Computed values

We ran r²SCAN+rVV10 on Rb2PdAs2 (space group Cmcm) and found that its formation enthalpy is -0.61 eV per atom.